DFT results

one Cr atom on free-standing monolayer 1T-SnS2 with two S vacancies, one in each face and as close as they can be, where it lands, in a periodic sheet of 46 atoms
functional: r2SCAN+rVV10
remark: the spin state depends on the k-mesh
highest occupied level relative to vacuum on the atom side: -5.79 eV
E$_{LUMO}$ vs. vacuum level on the side with the atom: -5.25 eV

otherwise H-terminated Si(110), band of the Si-H stretch of SiH bonded to Si (one mode per cell) at the reacting site after the step SiH3* → SiH* + H2(g) (at two bonded surface atoms (Si-SiH3 and Si-H)), A$_{cell}$ = 1.3 nm²
functional: rev-vdW-DF2
remark: not checked against measurements; the product may have lower forms
IR band intensity per simulation cell (electric field along the surface normal): 6.0 km/mol

Si–Si bond cleavage by water in the Si cluster model Si(SiH$_3$)$_3$-SiH$_3$ in the aqueous phase, direct mechanism in pure water, no adduct, 3 extra explicit H2O
functional: r2SCAN-D4/SMD//B3LYP-D4
remark: this method missed its lab check; the change with temperature is unreliable
lg(k/s⁻¹) per bond from Eyring theory in pure H2O at 80 °C: -10.6
lg(k/s⁻¹) per bond from Eyring theory in pure H2O at 160 °C: -7.6

gaseous GaH2(nPr)
functional: PBE0-D3(BJ)
permanent electric dipole moment: 0.91 D
HOMO level: -7.48 eV
computed E$_{gap}$ (HOMO-LUMO): 6.13 eV
zero-point vibrational energy (ZPVE): 278.5 kJ/mol
molar entropy under standard conditions of pressure, 298 K: 345 J/(mol K)
calculated harmonic wavenumber of the strongest IR absorption band: 1956 cm⁻¹

wurtzite gallium nitride, Mo-for-Ga substitution, μ$_{tot}$(q = +3) = 0 μB, μ$_{tot}$(q = +2) = 1 μB
functional: HISS
mass-weighted lattice relaxation ΔQ between the +3 and +2 charge states: 1.31 amu^½ Å
maximum ionic displacement between the +3 and +2 charge states: 0.08 Å

single Ru atom on freestanding pristine monolayer PtS$_2$ in the 1T phase, at the energy maximum along the penetration reaction coordinate
functional: r2SCAN+rVV10
distortion energy of the sheet: 6.86 eV

pair of neutral Ne and Cd atoms in vacuum, unrestricted formalism, lowest electronic state obtained
functional: scalar-relativistic Hartree-Fock
remark: unlike r2SCAN's
net number of unpaired spins at a separation of 1.1 Å: 2

clean W(110), H2O adsorbed on a full inhibitor layer of hexamethyldisilazane (bound by SiMe3(NHSiMe3) → Si2C6H18N* + ½ H2; 2.0 per nm²), slab cell with a surface area of 1.48 nm²
functional: transition-state theory on rev-vdW-DF2//r2SCAN+rVV10
remark: r2SCAN+rVV10 missed its lab check on layers' densities and losses; includes a rearrangement of the surface; some of the layer's molecules broke further as it was packed
activation energy for molecular desorption from the Arrhenius equation at 250 °C: 0.49 eV
log10 of the first-order rate constant for molecular desorption in s⁻¹ at 150 °C: 11.0
log10 of the first-order rate constant for molecular desorption in s⁻¹ at 250 °C: 12.1
log10 of the first-order rate constant for molecular desorption in s⁻¹ at 350 °C: 12.9

SrTiO$_3$ perovskite with 2 Gd on Sr sites and 1 strontium vacancy per 8 f.u., lowest arrangement found, stress-free, space group Pmm2, pseudocubic axes a ≤ b ≤ c, single domain at 0 K and fixed strain
functional: PBEsol
remark: the same calculation in r2SCAN+rVV10 missed its lab check; the cell is polar, so this may be a frozen ferroelectric's response; omits the quantum motion that keeps real SrTiO3 non-polar
relative permittivity ε$_r$ in the b direction from the D–E chord between ±1 MV/cm: 85.4
induced polarisation along the b axis at 1 MV/cm: 7.47 μC cm⁻²
charged energy density for a b-axis field of 1 MV/cm: 3.59 J/cm³

aqueous cleavage of the Si-O bond of Si(OCH3)2(CH2OC(O)(CH2CH2CH3))-OCH3 by acid hydrolysis with H3O⁺, 3 extra explicit H2O, [etchant] = 1 M, associative pathway
functional: ωB97M-V/SMD//B3LYP-D4
remark: this method missed its lab check; probably too high, as the hydronium must stay beside the bond
ΔG(separated reactants → reactant complex) at 25 °C: 20.6 kJ/mol
ΔG‡(TS1) vs. separated reactants (Si–O formation + H transfer, 25 °C): 59.3 kJ/mol
G$_{rel}$ of the 1st intermediate (adduct, T = 25 °C, referenced to separated reactants): 55.7 kJ/mol
relative Gibbs energy of the adduct INT2 (25 °C, separated reactants as zero): 55.1 kJ/mol
G$_{rel}$ of transition state 2 (H transfer and Si–O bond rupture, 25 °C, zero at the isolated reactants): 66.6 kJ/mol
G(product complex) − G(separated reactants) at 25 °C: 30.5 kJ/mol

amorphous oxide of In and Ga in the atomic ratio 1:1, O atom (bonded to 2 In and 1 Ga; 2.95 Å from the defect) at an O vacancy (charge 0; the missing O was bonded to 2 In and 1 Ga; nearest metals Ga at 1.5 Å, In at 1.7 Å, In at 2.7 Å, Ga at 3.1 Å and Ga at 3.2 Å)
functional: HSE06 on r2SCAN geometries
remark: such values missed their lab check; a learned potential made the glass
¹⁷O C_Q: 5.64 MHz

4H-SiC(0001), with one H on each top Si atom, after adsorbing 6.1 HCl per nm², removal of one surface atom as SiCl4(g), A = 0.98 nm² per surface cell
functional: RPBE//r2SCAN+rVV10
remark: not checked against measurements; a rebuilt layer, which a real surface needn't reach; an upper bound; on the hexagonally stacked one of this polytype's two terraces
E$_{rem}$, lowest value among the sites found, any ligands sourced from the surface: 0.66 eV

reduced-density amorphous InGaZnO$_4$ (ρ = 4.75 g cm⁻³), O atom (of a hydroxyl; neighbours Ga at 1.92 Å (which has 4 O), In at 2.15 Å (5 O); H at 0.973 Å; 0.97 Å from the defect) at interstitial H (charge +1; as a hydroxyl; nearest metals Ga at 2.6 Å, In at 2.8 Å, Ga at 2.9 Å, Zn at 3.0 Å and Zn at 3.4 Å), 1 eV smearing, energy calibration from the experimental ZnO peak position
functional: r2SCAN with half a core hole
remark: not checked against measurements; a learned potential made the glass
O K-edge absorption cross section at the 1st of 2 peaks: 1.55 Mb
peak absorption cross section at the oxygen K edge (2nd peak out of 2): 0.52 Mb

gaseous Co(SiCl3), name: (trichlorosilyl)cobalt
functional: ωB97M-V//ωB97X-D3(BJ)
remark: a ground state's spin is unsure
energy of the rearranged cation relative to the cation at the neutral geometry: -0.56 eV

amorphous Si$_3$N$_4$ surface with 4.3 NH$_2$ nm⁻² and 4.3 NH nm⁻², (cyclopentadienyl)tris(dimethylamido)hafnium adsorbed on a full inhibitor layer of butylamine (bound by BuNH2 → C4H11N*; 1.7 per nm²), less one molecule per cell,, cell footprint 1.16 nm², gas pressure set to 10 Pa
functional: transition-state theory on HSE06-D3(BJ)//r2SCAN+rVV10
remark: not checked against measurements; one patch of a glass that a learned potential made; the slab has a lower form; with estimated vibrations
log10 of the fractional coverage of physisorbed or chemisorbed intact molecules in equilibrium with the gas at 250 °C, not counting reactions: -3.9

bare Ru(0001), reaction HfI4 → HfI3* + I* at a full inhibitor layer of ethanol (bound by EtOH → C2H5O* + ½ H2; 5.7 per nm²), 1.57 nm² cell, gas at 10 Pa
functional: transition-state theory on optB88-vdW//r2SCAN+rVV10
remark: not checked against measurements; a product has no bond to the surface, and might desorb; from a constrained structure, not a true saddle; includes a rearrangement of the surface; other bonds change too; the inhibitors move aside, over an unknown barrier; the top may be a constrained point on the way into the layer; with estimated vibrations
base-10 logarithm of the per-site net rate in s⁻¹ at 150 °C, assuming no competing reactions: -8.5
base-10 logarithm of the per-site net rate in s⁻¹ at 250 °C, assuming no competing reactions: -7.0
base-10 logarithm of the per-site net rate in s⁻¹ at 350 °C, assuming no competing reactions: -6.0

N<sub>2</sub>H<sub>4</sub>* → 2 NH<sub>2</sub>* on Br-precovered Mo(110) (3.6 Br/nm²), lateral cell area: 1.12 nm²
functional: harmonic transition-state theory on RPBE//rev-vdW-DF2
remark: any barrier to entering the layer is left out
log10 of the reactive sticking coefficient at 300 °C, neglecting site blocking by the layer: -0.1

elementary step CH$_2$CHC* + * → CHCHC* + H* on Rh(211)
functional: harmonic transition-state theory on optB88-vdW//rev-vdW-DF2
remark: the same calculation in rev-vdW-DF2 missed its lab check on barriers
200 °C forward rate constant, log10(k/s⁻¹): 9.9
300 °C forward rate constant, log10(k/s⁻¹): 10.4
400 °C forward rate constant, log10(k/s⁻¹): 10.8
log10 k$_b$ (s⁻¹ per site, unit coverages) at 300 °C: 7.5

gas-phase dissociative ionization e⁻ + SnH3(tBu) → SnH3 + tBu⁺ + 2 e⁻
functional: r2SCAN-D4//ωB97X-D3(BJ)
remark: not checked against measurements
reaction threshold energy from thermochemistry at 0 K: 8.94 eV

wurtzite ZnO [P63mc], Cu on Zn's site next to a vacancy of Zn, charge -1, spin 1, about Cs symmetry, nucleus: Zn with 4 O at 1.95 to 2.02 Å, 3.26 Å from the atom with the most spin, mean of 2 alike
functional: HSE06
remark: the isotropic part lacks core polarization
⁶⁷Zn principal hyperfine coupling constant (smallest in magnitude): -1.81 MHz
principal component of A(⁶⁷Zn) with the second-largest absolute value: -2.59 MHz
largest-magnitude principal value of the ⁶⁷Zn hyperfine tensor: -2.90 MHz

anatase TiO2 with 2 Sc for Ti and 1 Mo for Ti in 8 formula units, lowest arrangement found, stress-free, space group Cm
functional: HSE06 on r2SCAN+rVV10 geometries
remark: not checked against measurements
computed VBM–CBM gap: 3.29 eV

O vacancy near the amorphous HfO$_2$/amorphous InGaZn$_4$O$_7$ interface, 0.2 Å into the amorphous HfO2 from interface 1, total charge 0, reaction: the O vacancy + H2 → 2 H on its cations
functional: RPBE
remark: one path at one site in one model; more than one step, with one saddle converged; not checked against measurements
forward reaction barrier: 0.27 eV
reverse activation energy: 1.50 eV

borophosphosilicate glass (BPSG) with 3 B and 2 P atoms per 14 Si atoms (Si$_{28}$B$_6$P$_4$O$_{75}$ cell), reaction P-O + HF → P-F + H-O of one molecule with one P-O bond, for one 1.56 Å P–O bond chosen for a low-energy transition state, attacked P bonded to 4 O, leaving O bonded to 1 P and 1 Si with a bond angle of 147°
functional: rev-vdW-DF2 on r2SCAN+rVV10 geometries
remark: barely checked against measurements; the glass is a bond-switching model; other bonds change too; probably about 0.2 eV too low, to judge by coupled cluster on molecules; the highest of 3 saddles; the H passes by way of another atom; a higher saddle may lie on the way
E$_{TS}$ (vs. free gas + empty glass): 0.45 eV
activation energy E$_a$ from the lowest-energy pre-reaction state at the bond: 0.67 eV

lacunar spinel GaNb$_4$S$_8$, r2SCAN lattice parameters and atomic positions
functional: LAK
average carrier speed at the Fermi level: 1.59 ×10⁵ m/s

InCl$_2$(CO)⁺ + Cl + 2e⁻ channel in electron ionization of gaseous InCl$_3$(CO)
functional: PBE0-D3(BJ)//ωB97X-D3(BJ)
remark: not checked against measurements
reaction threshold energy from thermochemistry at 0 K: 11.38 eV

reaction cyclo[CH2CHCHCHCHCH]* → C6H6* + H* on Ru/Si-terminated CsCl-type RuSi(110)
functional: rev-vdW-DF2
remark: not checked against measurements
reaction energy with each species adsorbed separately: -0.01 eV

(01$\bar{1}$2) GaF$_3$ at the fivefold site, reaction GaI* + F* + HI(g) → GaI2* + HF(g) at a top Ga atom (originally bonded to 5 F), A = 2.01 nm² per surface cell
functional: rev-vdW-DF2//r2SCAN+rVV10
remark: not checked against measurements; a state may be metastable
ΔE$_{rxn}$ for the ligand-uptake step: 0.07 eV

amorphous phase of In-Ga-Zn-O with 4:1:1 cation stoichiometry, O atom (bonded to 3 In; 3.60 Å from the defect) at interstitial H (charge -1; as a hydroxyl; nearest metals In at 2.3 Å, Zn at 2.4 Å, In at 2.6 Å, In at 2.7 Å and In at 3.4 Å)
functional: LAK on r2SCAN geometries
remark: such values missed their lab check; a learned potential made the glass; it may ionize in a larger cell; metals trap two of the electrons, and in HSE06 such forms are almost never as stable as charge +1; includes a lasting rearrangement of the glass
¹⁷O C_Q: 5.21 MHz

AlH(CH3)2 adsorbed on Al/Sc-terminated Al3Sc(111)
functional: detailed balance with unit sticking on rev-vdW-DF2
remark: this method missed its lab check on binding energies; some starts fell apart, so it may be short-lived
log10(k$_{des}$/s⁻¹) at 200 °C: 0.7
log10(k$_{des}$/s⁻¹) at 300 °C: 3.6
log10(k$_{des}$/s⁻¹) at 400 °C: 5.6

perovskite cell of 4 SrTiO$_3$ units with 1 of its titanium atoms replaced by hafnium, pseudomorphic (001) layer, equibiaxial strain 0%, crystal symmetry P1, pseudocubic axis convention a ≤ b
functional: r2SCAN+rVV10
remark: this method missed its lab check; for one orientation of the dopants; the cell is polar, so this may be a frozen ferroelectric's response; r2SCAN+rVV10 missed a lab check of how strain shifts anatase's soft mode; omits the quantum motion that keeps real SrTiO3 non-polar
frequency of the a-polarised soft phonon: 95 cm⁻¹
soft phonon frequency for polarization along b: 97 cm⁻¹
c-axis soft-mode frequency: 51 cm⁻¹
soft-mode fraction of the ionic dielectric constant along a: 0.16
soft-mode fraction of the ionic dielectric constant along b: 0.12
proportion of the ionic dielectric response along c arising from the soft phonon: 0.12

amorphous phase of In-Ga-Zn-O with 1:3:2 cation stoichiometry, H atom (neighbours Zn at 1.94 Å (which has 4 O), In at 2.17 Å (5 O); nearest O at 2.21 and 2.25 Å) with the most spin in its sphere at interstitial H (charge 0; as H on metal; nearest metals Zn at 1.9 Å, In at 2.2 Å, Ga at 2.2 Å, Ga at 3.1 Å and Ga at 3.3 Å)
functional: LAK on r2SCAN geometries
remark: a learned potential made the glass; the structure isn't a minimum in HSE06; this form is never the stable one in HSE06
¹H isotropic hyperfine coupling constant: 1019 MHz
weakest principal hyperfine coupling to the hydrogen-1 nucleus: 1015 MHz
¹H hyperfine coupling tensor principal component (intermediate in magnitude): 1020 MHz
strongest principal hyperfine coupling to the hydrogen-1 nucleus: 1022 MHz

antiparallel PtSe$_2$ (top)/HfSe$_2$ (bottom) bilayer during a lateral shift from AbC AcB to AbC BaC stacking, atomic planes listed from the bottom, A/B/C for anions, layers strained to share one in-plane unit cell
functional: optB86b-vdW
remark: not checked against measurements; sensitive to the choice of valence shells
interlayer binding energy (in AbC AcB stacking): 22.43 meV/Å²
sliding barrier (out of AbC AcB stacking): 25.16 meV per unit cell
sliding barrier per area (out of AbC AcB stacking): 2.101 meV/Å²
sliding barrier (out of AbC BaC stacking): 8.89 meV per unit cell
peak interlayer shear stress (out of AbC AcB stacking): 421 MPa